When one Xe atom in a-SiO2 (saddle point at a single cell's diffusion bottleneck, in an Si7O7 ring, centered 2.19 Å from the closest atom of the guest-free glass, closest contact d(Xe–O) = 2.71 Å) is calculated with r2SCAN+rVV10 (remark: a learned potential made the glass), the xenon partial charge from Bader analysis is 0.05 e, the max. glass-atom displacement is 0.56 Å and the glass strain energy is 1.17 eV.

We ran r2SCAN on r2SCAN+rVV10 geometries on a Xe atom (bonded to Ru of the surface) of reacted XeF2 (split into Xe (on Ru) and 2 × F (on Ru)) on clean (0001) surface of ruthenium (surface coverage 0.99 nm⁻²) (remark: other products may be lower) and found that its atoms-in-molecules (AIM) charge on Xe in the ground state is 0.10 e, its Bader charge on core-ionised Xe, counting the hole's positive charge is 0.80 e and its increase in the adsorbate's Bader electron population with the core hole (an overestimate of the charge transfer) is 0.36.

When one Xe atom in BPSG with an atomic ratio B:P:Si = 3:2:14 (modeled as Si28B6P4O75) (diffusion-path bottleneck for a single cell, surrounding ring of 5 Si, 2 B and 7 O, nearest atom of the undisturbed glass 2.01 Å from the centre, closest gas–glass pair Xe–O at 2.71 Å, evaluated at the transition state) is calculated with r2SCAN+rVV10 (remark: the glass is a bond-switching model; bonds of the glass change; counted from a lower form of the glass), the xenon partial charge from Bader analysis is 0.07 e, the max. glass-atom displacement is 2.28 Å and the glass strain energy is 1.47 eV.

We ran r2SCAN+rVV10 on one Xe atom in a-Si4O5N2 (diffusion-path bottleneck for a single cell, surrounding ring of 9 Si, 2 N and 7 O, nearest atom of the undisturbed glass 1.84 Å from the centre, closest gas–glass pair Xe–O at 2.61 Å, evaluated at the transition state) (remark: a learned potential made the glass) and found that its xenon partial charge from Bader analysis is 0.07 e, its max. glass-atom displacement is 0.90 Å and its glass strain energy is 2.29 eV.